First-principles data

crystal; space group; case; theory; remark; result; experiment
hexagonal InGaSe3; P63/mmc, #194; in the InGaS3 lattice; PBEsol; -; electronic density of states near the Fermi level (within about 0.2 eV) 0.044 states/eV per atom; -
Hf4TaS9Te; P3m1; -; r²SCAN+D3(BJ); doubtful: it includes the strain energy of another functional's geometry; formation energy per atom -1.64 eV per atom; -
TiSSe; -; ultrathin sheet, +2% in-plane uniaxial strain perpendicular to the shortest lattice vector; PBEsol; -; "mean nearest-neighbor separation 2.444 Å; out-of-plane distance between the outermost atoms 2.948 Å; shortest S–neighbor distance in the first coordination shell 2.390 Å; maximum first-shell bond length around sulfur 2.399 Å; in-plane transverse strain -0.442 %"; -
hexagonal Ga2AlB3N6; P-62m, #189; -; r²SCAN+D3(BJ); -; calculated E_g 2.20 eV; -
Ag3TlTiS4; P-43m; -; PET-OMAD-S (machine-learned potential); -; wavenumber of the lowest-lying optical phonon at the Brillouin zone centre (negative if imaginary) 39.75 cm⁻¹; -
monoclinic Sn4O5; C2/m, #12; -; HSE06; -; calculated E_g 0.00 eV; -
BaAl2TiO6; R-3; -; SevenNet-l3i5+D3(BJ) (machine-learned potential); -; V/N 13.7 A^3/atom; -
tetragonal ScTa4Fe5; P4/mmm, #123; -; PBEsol; -; net magnetic moment μ 0.28 μB/atom; -
AgC4N3; Ima2; -0.8% biaxial strain in the (010) plane; r²SCAN+D3(BJ); -; calculated minimum direct energy gap 3.621 eV; -
trigonal Cd2Zn4S5Te; P3, #143; -; PBEsol; -; calculated E_g 1.51 eV; -
orthorhombic WCo5; Cmmm, #65; +1.2% equibiaxial strain in (001); r²SCAN; -; net magnetic moment μ 0.95 μB/atom; -
orthorhombic Cs2Ru4As3P; Amm2, #38; -; WC; doubtful: it includes the strain energy of another functional's geometry; formation energy per atom -0.43 eV per atom; -
hexagonal Pt5Cu; P-62m, #189; -; HSE06; -; "electronic density of states near the Fermi level (within about 0.2 eV) 1.193 states/eV per atom; elastic constant C11 254.5 GPa; elastic constant C12 312.7 GPa; elastic constant C13 194.0 GPa; elastic constant C33 299.7 GPa; elastic constant C44 27.98 GPa"; -
ScAl2Ga2N5; Imm2; Imm2 order with 40% unlike pairs; HSE06; -; "length of lattice vector a 4.519 Å; lattice parameter b 22.62 Å; c lattice constant 3.195 Å; crystal density 4.436 g/cc; mean nearest-neighbor separation 1.937 Å"; -
Ir7Hg; Fm-3m; -0.5% biaxial strain in the (111) plane; r²SCAN; -; "length of lattice vector a 7.803 Å; crystal density 21.62 g/cc; mean nearest-neighbor separation 2.751 Å; shortest Hg–neighbor distance in the first coordination shell 2.751 Å; maximum first-shell bond length around mercury 2.766 Å; strain perpendicular to the (111) plane 0.344 %"; -
monoclinic Co3PtCu4; P2/m, #10; +1.6% equibiaxial strain in (001); r²SCAN; -; net magnetic moment μ 0.73 μB/atom; -
orthorhombic C8O4Se2; Pnnm, #58; -; revM11; -; calculated minimum direct energy gap 7.167 eV; -
tetragonal Mn4Pd3Ni; I4/mmm, #139; -; rVV10; -; "electronic density of states near the Fermi level (within about 0.2 eV) 0.531 states/eV per atom; spin polarization P close to the Fermi level -47.26 %; Voigt–Reuss–Hill shear modulus 42.61 GPa; E_VRH 115.7 GPa; elastic constant C11 197.8 GPa; elastic constant C12 72.12 GPa"; -
2H-vanadium disulfide; P63/mmc, #194; -; r²SCAN+D3(BJ); -; bulk elastic modulus 52 GPa; -
monoclinic Ni5CoCu4Bi2; Cm, #8; -; PBEsol; -; V/N 13.1 A^3/atom; -
hexagonal ReTe2 (rhenium ditelluride); P63/mmc, #194; -; rev-vdW-DF2; -; electronic density of states near the Fermi level (within about 0.2 eV) 0.902 states/eV per atom; -
triclinic Ca4Cu4TeSSe4; P-1, #2; -; LDA; doubtful: it includes the strain energy of another functional's geometry; formation energy per atom -1.10 eV per atom; -
MnGe; P213; spins tetrahedral; PBEsol; -; net magnetic moment μ 0.00 μB/atom; "MnGe (B20, P213): saturation moment per atom = 0.95 μB (in a saturating field, 5 K, approximate; field-induced technical saturation above about 13 T, helimagnet, magnetization curves)"
CoPtPdCu; F-43m; -; r²SCAN; -; V/N 13.3 A^3/atom; -